With r2SCAN+rVV10, we obtain for Be5LiNOF12 (P1, no. 1) a density of 2.23 g/cm³, an energy above competing phases of 22 meV/atom and a cohesive energy of 4.99 eV/atom.
Calculations on ReVFeSr3O9 (P4mm, no. 99) (wavelength: 555, thickness: 200) with r2SCAN yield a redness a* of 17, a yellowness b* of -5, a chroma C* of 18, a share of sunlight that a flat surface absorbs of 68 %, a transmittance of daylight through a film 200 nm thick of 8 % and a width of the hyperbolic range of photon energy of 0.28 eV.